Cu4PdZr in No. 216 by r2SCAN meta-GGA => mean Bader effective charge QB of Zr 1.70 e, mean Bader effective charge QB of Pd -0.69 e, mean Bader effective charge QB of Cu -0.25 e
MnNaCsS3 in No. 63 by r2SCAN+rVV10 => mean Bader effective charge QB of Cs 0.80 e, mean Bader effective charge QB of Na 0.85 e, mean Bader effective charge QB of Mn 1.30 e, mean Bader effective charge QB of S -0.98 e
IrPtMgO6 in No. 163 by r2SCAN meta-GGA => mean Bader effective charge QB of Mg 1.78 e, mean Bader effective charge QB of Pt 1.70 e, mean Bader effective charge QB of Ir 2.22 e, mean Bader effective charge QB of O -0.95 e
Pd3Mg5 in No. 189 by r2SCAN meta-GGA => mean Bader effective charge QB of Mg 1.49 e, mean Bader effective charge QB of Pd -2.48 e